{"formula": "L12 MnPt₃", "sg": "Pm3̄m, #221", "case": "partner: SrTiO3(001)", "xc": "DFT (PBEsol)", "W_ad on SrTiO₃(001) (DFT-PBEsol) [J m-2]": 1.97, "wetting ratio with the (001) surface of SrTiO₃ calculated using the PBEsol functional": 0.41}
{"formula": "GeSc₃Se₂", "sg": "Immm, #71", "xc": "DFT (r2SCAN)", "shear modulus μ [GPa]": 57, "Young's modulus [GPa]": 140}
{"formula": "ZrTi3C2", "sg": "P-3m1", "xc": "DFT (r2SCAN)", "formation energy per atom [eV per atom]": -0.67}
{"formula": "Co2(AsO4)Cl", "sg": "P21/m", "xc": "DFT (PBEsol)", "theoretical smallest direct gap [eV]": 0.23}
{"formula": "CdCu₂S₂SiTe₂", "sg": "C2, #5", "xc": "HSE06+D3", "theoretical smallest direct gap [eV]": 1.82, "theoretical electronic band gap E_g with SOC included [eV]": 1.75, "theoretical density [g/cm^3]": 5.45, "formation energy with respect to competing phases [meV/atom]": 40}
{"formula": "AlGeP", "sg": "P3m1, #156", "xc": "DFT (r2SCAN)", "theoretical density [g/cm^3]": 3.38, "formation energy with respect to competing phases [meV/atom]": 63, "cohesive energy [eV per atom]": 4.05}
{"formula": "α-CuV2O6", "sg": "P-1", "xc": "r2SCAN+rVV10", "shear modulus μ [GPa]": 52, "Young's modulus [GPa]": 131}
{"formula": "CaS₄Sr₃", "sg": "Cmmm, #65", "xc": "DFT (r2SCAN)", "theoretical bandgap [eV]": 2.87}